CoNi8 [I4/mmm], (301) surface by RPBE => N adsorption energy (RPBE) 0.07 eV
Sc₅O₂(510) surface [C2/c] by RPBE => N adsorption energy (RPBE) -3.30 eV
SrFe₂AsP(001) surface [I4mm] by RPBE => N adsorption energy (RPBE) 0.41 eV
Th₃SiBi₂(010) surface [Fddd] by RPBE => N adsorption energy (RPBE) -1.58 eV
rock-salt SrO [Fm-3m], (100) surface by RPBE => N adsorption energy (RPBE) 3.01 eV
U₂Tc(010) surface [Cmmm] by RPBE => N adsorption energy (RPBE) -1.31 eV
Ba₆GeO₂(001) surface [C2/m] by RPBE => N adsorption energy (RPBE) -0.55 eV
TiNbAl₆(112) surface [P4/mmm] by RPBE => N adsorption energy (RPBE) -1.29 eV
Hf₂ZrAs(130) surface [Cmcm] by RPBE => N adsorption energy (RPBE) -3.31 eV
Ba11In6O3 [I4/mcm], (001) surface by RPBE => N adsorption energy (RPBE) -0.46 eV
CaPd₄Si₂(211) surface [P4₂/mnm] by RPBE => N adsorption energy (RPBE) 0.36 eV
C1b MnAuSn(111) surface by RPBE => N adsorption energy (RPBE) 1.20 eV
Sc₂Zn₃Si(011) surface [Pmc2₁] by RPBE => N adsorption energy (RPBE) -1.41 eV
SrGa₄(112) surface [I4/mmm] by RPBE (remark: relaxed again to a volume 8% larger than its try's) => N adsorption energy (RPBE) 0.33 eV
Mn₂Co₄GaGe(112̄0) surface [R3̄m], slab: large by RPBE => N adsorption energy (RPBE) -0.95 eV
Ta₃Al₂C(110) surface [P4₁32] by RPBE => N adsorption energy (RPBE) -1.67 eV
MnCuAl₂(102) surface [P4/mmm] by RPBE => N adsorption energy (RPBE) -0.29 eV
Fe₆BP(201̄) surface [C2] by RPBE => N adsorption energy (RPBE) -0.30 eV
Ba2Ca2Bi3 [C2/m], (10-1) surface by RPBE => N adsorption energy (RPBE) 1.04 eV
Ti₃Si₂(211) surface [P4/mbm] by RPBE => N adsorption energy (RPBE) -2.35 eV
ZrNi₂Si₂(001) surface [I4/mmm], slab: large by RPBE => N adsorption energy (RPBE) -1.62 eV
ZrCoGa(112̄1) surface [P6̄2m] by RPBE => N adsorption energy (RPBE) -1.13 eV
Mg₂MnGa₃(110) surface [Cmcm] by RPBE => N adsorption energy (RPBE) 0.02 eV
V₂CP MAX phase(101̄0) surface [P6₃/mmc] by RPBE => N adsorption energy (RPBE) 0.18 eV
Hf₂Ti₂N₃(311̄) surface [C2/m] by RPBE => N adsorption energy (RPBE) -2.08 eV
Hf₂Zr₂Co₂In₅(001) surface [P2/m], slab: large by RPBE => N adsorption energy (RPBE) -1.36 eV
Ca13Ir2 [P-1] by RPBE (remark: −1.67 eV and −1.48 eV on other faces) => N adsorption energy (RPBE) -1.33 eV
Y₆In₃O₂(001) surface [I4/mmm] by RPBE => N adsorption energy (RPBE) -1.21 eV
BaAu₃In₃(121) surface [Pmmn] by RPBE => N adsorption energy (RPBE) 1.46 eV
Sc₃ZrO(100) surface [P4/mmm] by RPBE (remark: relaxed again into space group Pm-3m) => N adsorption energy (RPBE) -3.49 eV
Cu2ZrIn [Fm-3m], (110) surface by RPBE => N adsorption energy (RPBE) -1.59 eV
ZrMoMn(103) surface [Imma] by RPBE => N adsorption energy (RPBE) -1.81 eV